{"compound": "InGaZnO₄ in the amorphous state", "system": "O atom (bonded to 2 In and 1 Ga at 1.90 to 2.12 Å), quenched, defect-free, sample ID 4", "method": "LAK on r2SCAN geometries", "remark": "such values missed their lab check; a learned potential made the glass", "quadrupole coupling C_Q of ¹⁷O [MHz]": 4.89}
{"compound": "amorphous In-Ga-Zn oxide (In:Ga:Zn = 10:1:1)", "system": "O atom (bonded to 3 In; 3.33 Å from the defect) at an O vacancy holding one H (charge +1; as H on metal; the missing O was bonded to 3 In; nearest metals In at 1.8 Å, In at 2.2 Å, In at 2.3 Å, In at 3.2 Å and In at 3.6 Å)", "method": "LAK on r2SCAN geometries", "remark": "such values missed their lab check; a learned potential made the glass", "quadrupole coupling C_Q of ¹⁷O [MHz]": 4.31}
{"compound": "a-Ga-Zn-O (cation ratio Ga:Zn = 5:1)", "system": "O atom (bonded to 2 Ga and 1 Zn at 1.82 to 1.91 Å), quenched, defect-free, sample ID 1", "method": "LAK on r2SCAN geometries", "remark": "such values missed their lab check; a learned potential made the glass", "quadrupole coupling C_Q of ¹⁷O [MHz]": 5.43}
{"compound": "amorphous phase of In-Ga-Zn-O with 1:4:1 cation stoichiometry", "system": "O atom (bonded to 2 Ga and 2 Zn; 2.91 Å from the defect) at an O vacancy (charge 0; the missing O was bonded to 3 Ga; nearest metals Ga at 1.5 Å, Ga at 1.7 Å, Ga at 2.3 Å, Ga at 3.1 Å and Zn at 3.1 Å)", "method": "LAK on r2SCAN geometries", "remark": "such values missed their lab check; a learned potential made the glass", "quadrupole coupling C_Q of ¹⁷O [MHz]": -2.58}
{"compound": "In₂O₃ in the amorphous state", "system": "O atom (bonded to 4 In; 2.88 Å from the defect) at an O vacancy holding one H (charge +1; as H on metal; the missing O was bonded to 3 In; nearest metals In at 2.3 Å, In at 2.7 Å, In at 2.8 Å, In at 2.8 Å and In at 3.6 Å)", "method": "HSE06 on r2SCAN geometries", "remark": "such values missed their lab check; a learned potential made the glass", "quadrupole coupling C_Q of ¹⁷O [MHz]": -2.34}
{"compound": "Ga₂O₃ in the amorphous state", "system": "O atom (bonded to 3 Ga; 2.80 Å from the defect) at an O vacancy holding one H (charge -1; as H on metal; the missing O was bonded to 3 Ga; nearest metals Ga at 1.7 Å, Ga at 1.9 Å, Ga at 2.3 Å, Ga at 3.4 Å and Ga at 3.6 Å)", "method": "r²SCAN", "remark": "such values missed their lab check; a learned potential made the glass; metals trap two of the electrons, and in HSE06 such forms are almost never as stable as charge +1", "quadrupole coupling C_Q of ¹⁷O [MHz]": 3.47, "field-gradient asymmetry η": 0.74}
{"compound": "a-In-Zn-O (cation ratio In:Zn = 1:3)", "system": "O atom (bonded to 1 In and 3 Zn; 2.58 Å from the defect) at interstitial H (charge -1; as H on metal; nearest metals Zn at 1.8 Å, Zn at 1.9 Å, In at 2.1 Å, Zn at 2.9 Å and Zn at 3.0 Å)", "method": "HSE06 on r2SCAN geometries", "remark": "such values missed their lab check; a learned potential made the glass; usually not the lowest form at this charge", "quadrupole coupling C_Q of ¹⁷O [MHz]": 3.24}
{"compound": "amorphous phase of In-Ga-Zn-O with 2:1:2 cation stoichiometry", "system": "O atom (bonded to 3 Zn at 1.90 to 1.95 Å), quenched, defect-free, sample ID 3", "method": "HSE06 on r2SCAN geometries", "remark": "such values missed their lab check; a learned potential made the glass; the sign means little, as η is near 1", "quadrupole coupling C_Q of ¹⁷O [MHz]": 3.80}
{"compound": "a-In-Zn-O (cation ratio In:Zn = 5:1)", "system": "O atom (bonded to 3 In; 3.50 Å from the defect) at an O vacancy holding one H (charge +1; as H on metal; the missing O was bonded to 3 In and 1 Zn; nearest metals In at 2.0 Å, Zn at 2.5 Å, In at 2.6 Å, In at 2.8 Å and In at 3.0 Å)", "method": "r²SCAN", "remark": "such values missed their lab check; a learned potential made the glass", "quadrupole coupling C_Q of ¹⁷O [MHz]": 4.05, "field-gradient asymmetry η": 0.76}
{"compound": "a-In-Zn-O (cation ratio In:Zn = 1:2)", "system": "O atom (bonded to 2 In and 2 Zn; 2.60 Å from the defect) at an O vacancy holding two H (charge 0; as two H on metals; the missing O was bonded to 4 In; nearest metals In at 2.3 Å, In at 2.6 Å, In at 2.6 Å, In at 2.8 Å and Zn at 3.0 Å)", "method": "r²SCAN", "remark": "such values missed their lab check; a learned potential made the glass; the sign means little, as η is near 1", "quadrupole coupling C_Q of ¹⁷O [MHz]": -2.62, "field-gradient asymmetry η": 0.97}
{"compound": "amorphous phase of In-Ga-Zn-O with 4:2:3 cation stoichiometry", "system": "O atom (bonded to 1 In and 2 Ga; 3.54 Å from the defect) at an O vacancy holding one H (charge -1; as H on metal; the missing O was bonded to 3 In; nearest metals In at 1.4 Å, In at 2.1 Å, In at 2.3 Å, Zn at 2.9 Å and Zn at 3.3 Å)", "method": "HSE06 on r2SCAN geometries", "remark": "such values missed their lab check; a learned potential made the glass; it may ionize in a larger cell; metals trap two of the electrons, and in HSE06 such forms are almost never as stable as charge +1", "quadrupole coupling C_Q of ¹⁷O [MHz]": 5.61}
{"compound": "amorphous phase of In-Ga-Zn-O with 3:1:2 cation stoichiometry", "system": "O atom (bonded to 3 In and 1 Zn; 3.00 Å from the defect) at an O vacancy holding one H (charge +1; as H on metal; the missing O was bonded to 3 In; nearest metals In at 2.0 Å, In at 2.0 Å, In at 2.2 Å, Ga at 3.5 Å and Zn at 3.7 Å)", "method": "LAK on r2SCAN geometries", "remark": "such values missed their lab check; a learned potential made the glass; the sign means little, as η is near 1", "quadrupole coupling C_Q of ¹⁷O [MHz]": -1.61}
{"compound": "amorphous phase of In-Ga-Zn-O with 1:3:6 cation stoichiometry", "system": "O atom (neighbours Ga at 1.84 Å (which has 4 O), Zn at 1.89 Å (3 O), In at 2.06 Å (5 O); 2.56 Å from the defect) at an O vacancy (charge +2; the missing O was bonded to 1 In and 3 Zn; nearest metals Zn at 2.2 Å, In at 2.4 Å, Zn at 2.8 Å, Ga at 3.0 Å and Zn at 3.0 Å)", "method": "r²SCAN", "remark": "such values missed their lab check; a learned potential made the glass", "quadrupole coupling C_Q of ¹⁷O [MHz]": 6.26, "field-gradient asymmetry η": 0.12}
{"compound": "a-In-Zn-O (cation ratio In:Zn = 1:1)", "system": "O atom (bonded to 2 In and 2 Zn at 1.95 to 2.17 Å), quenched, defect-free, sample ID 2", "method": "r2SCAN with semicore states", "remark": "such values missed their lab check; a learned potential made the glass", "quadrupole coupling C_Q of ¹⁷O [MHz]": 1.77}
{"compound": "amorphous phase of In-Ga-Zn-O with 5:1:6 cation stoichiometry", "system": "O atom (bonded to 1 In, 1 Ga and 1 Zn at 1.88 to 2.15 Å), quenched, defect-free, sample ID 4", "method": "LAK on r2SCAN geometries", "remark": "such values missed their lab check; a learned potential made the glass; the sign means little, as η is near 1", "quadrupole coupling C_Q of ¹⁷O [MHz]": 4.28}
{"compound": "amorphous phase of In-Ga-Zn-O with 2:1:1 cation stoichiometry", "system": "O atom (bonded to 4 In; 3.63 Å from the defect) at an O vacancy holding one H (charge +1; as H on metal; the missing O was bonded to 1 In and 2 Ga; nearest metals Ga at 1.8 Å, In at 2.0 Å, Ga at 2.7 Å, Zn at 3.2 Å and In at 3.3 Å)", "method": "HSE06 on r2SCAN geometries", "remark": "such values missed their lab check; a learned potential made the glass", "quadrupole coupling C_Q of ¹⁷O [MHz]": -2.69}